HSE06 ΔSCF on r2SCAN+rVV10 geometries run on α-cristobalite SiO2(101) surface with 4.9 single silanol groups per nm², O atom (in C8H21HfO4; bonded to H, C and Hf; donating an H bond to O) of reacted Hf(OEt)4 (turned into C8H21HfO4 (with H from the slab, on O)), coverage 0.61 per nm² (remark: not checked against measurements; other products may be lower) finished: core-level O 1s binding-energy shift (relative to O bonded to C and Hf in gaseous Hf(OEt)4) = 2.12 eV